Calculations on the metal with the most spin at an O vacancy holding one H (charge 0; with one electron trapped on metals) in amorphous InGaZnO4 with LAK on r2SCAN geometries (remark: not checked against measurements; a learned potential made the glass; the isotropic part lacks core polarization; such forms are almost never the stable ones; most sites may ionize in a larger cell; some sites aren't minima in HSE06; some sites ionize in HSE06; some sites have a separate and much higher structure than the next lower charge's) yield a Fermi contact term for ¹¹⁵In, mean over the 4 sites bonded to 5 O of 2817 MHz.